Within HSE06, a complex of a Ca atom occupying an Y lattice site and a Ge atom occupying an Y lattice site in C-type yttrium(III) oxide (charge +2, spin 1, on the Y site with 6 O at a mean 2.28 Å and the Y site with 6 O at a mean 2.28 Å, about C1 symmetry, nucleus: O with 3 Y at 2.25 to 2.35 Å, 4.65 Å from the atom with the most spin) is found to have a p contribution to the site's PAW-sphere spin magnetisation of 0.664 electrons.

A Cr atom occupying a Hf lattice site in hafnium zirconate (Pc) (polar orthorhombic phase, Hf and Zr in alternate (001) planes, charge -1, spin 3/2, about C1 symmetry, nucleus: O with 2 Zr at 2.08 to 2.21 Å, 1 Cr at 2.21 Å and 1 Hf at 2.24 Å, 2.21 Å from the atom with the most spin) was studied in HSE06, where its p contribution to the site's PAW-sphere spin magnetisation equals 0.002 electrons.

Within HSE06, a Bi atom occupying a Hf lattice site in m-hafnium dioxide (charge 0, spin 1/2, about C1 symmetry, nucleus: O with 3 Hf at 2.11 to 2.24 Å and 1 Bi at 2.33 Å, 2.33 Å from the atom with the most spin) (remark: this charge is never the stable one) is found to have a p contribution to the site's PAW-sphere spin magnetisation of 0.053 electrons.

Within HSE06, a complex of a C atom occupying a N lattice site and a C atom occupying a N lattice site in hexagonal boron nitride (at the measured lattice, charge +1, spin 1/2, about C2v symmetry, nucleus: N with 3 B at 1.42 to 1.46 Å, 2.56 Å from the atom with the most spin) is found to have a p contribution to the site's PAW-sphere spin magnetisation of 0.088 electrons.

Within HSE06, a complex of an Al atom occupying a Ga lattice site and a Mn atom occupying a Ga lattice site in wurtzite gallium(III) nitride (charge +1, spin 3/2, about C1 symmetry, nucleus: N with 1 Mn at 1.88 Å and 3 Ga at 2.00 to 2.01 Å, 1.88 Å from the atom with the most spin) is found to have a p contribution to the site's PAW-sphere spin magnetisation of -0.091 electrons.

Within HSE06, N on O's site next to interstitial Li in β-Ga2O3 (C2/m) (charge +1, spin 1/2, on the O site with 3 Ga at a mean 1.87 Å, about C1 symmetry, nucleus: N with 3 Ga at 1.89 to 1.95 Å, part of the defect and with the most spin) is found to have a p contribution to the site's PAW-sphere spin magnetisation of 0.582 electrons.

Within HSE06, a complex of a N atom occupying an O lattice site and an interstitial Cu atom in α-aluminium oxide (R-3c) (charge -1, spin 1/2, about C1 symmetry, nucleus: O with 4 Al at 1.85 to 2.00 Å, 1.9 Å from the atom with the most spin) (remark: this charge is never the stable one) is found to have a p contribution to the site's PAW-sphere spin magnetisation of 0.009 electrons.

Within HSE06, a complex of a Cu atom occupying a Zn lattice site and a Mg atom occupying a Zn lattice site in B4 zinc(II) oxide (charge +1, spin 1, about C1 symmetry, nucleus: O with 1 Cu at 1.89 Å and 3 Zn at 2.03 to 2.04 Å, 1.89 Å from the atom with the most spin) is found to have a p contribution to the site's PAW-sphere spin magnetisation of 0.234 electrons.

Y on Al's site next to interstitial N in wurtzite AlN (P63mc) (charge +2, spin 1/2, about C1 symmetry, nucleus: N with 4 Al at 1.86 to 1.89 Å, 2.69 Å from the atom with the most spin) was studied in HSE06, where its p contribution to the site's PAW-sphere spin magnetisation equals 0.035 electrons.

A Cr atom occupying a Zr lattice site in m-zirconium oxide (charge +1, spin 1/2, about C1 symmetry, nucleus: O with 1 Cr at 2.03 Å and 3 Zr at 2.18 to 2.55 Å, 2.03 Å from the atom with the most spin) was studied in HSE06, where its p contribution to the site's PAW-sphere spin magnetisation equals -0.013 electrons.

Within HSE06, an Ag atom occupying a Si lattice site in beta-trisilicon tetranitride (charge 0, spin 3/2, about Cs symmetry, nucleus: N with 2 Si at 1.73 Å and 1 Ag at 1.97 Å, with the most spin) is found to have a p contribution to the site's PAW-sphere spin magnetisation of 0.532 electrons.

A complex of a Ga atom occupying a Si lattice site and a Zr atom occupying a Si lattice site in α-quartz silicon dioxide (P3_221) (charge 0, spin 1/2, about C1 symmetry, nucleus: O with 1 Ga at 1.93 Å and 1 Zr at 2.05 Å, with the most spin) was studied in HSE06 (remark: HSE06, which gave the structure, may spread the hole too far), where its p contribution to the site's PAW-sphere spin magnetisation equals 0.637 electrons.

A complex of a N atom occupying an O lattice site and a Mg-site vacancy in rocksalt magnesia (charge 0, spin 1/2, about Cs symmetry, nucleus: O with 6 Mg at 1.96 to 2.16 Å, 3.24 Å from the atom with the most spin) was studied in HSE06 (remark: this charge is never the stable one), where its p contribution to the site's PAW-sphere spin magnetisation equals 0.009 electrons.

A complex of a P atom occupying a Si lattice site and an O-site vacancy in zircon-type ZrSiO4 (charge 0, spin 1/2, about Cs symmetry, nucleus: O with 1 Si at 1.63 Å and 2 Zr at 2.16 to 2.19 Å, 2.16 Å from the atom with the most spin) was studied in HSE06, where its p contribution to the site's PAW-sphere spin magnetisation equals -0.009 electrons.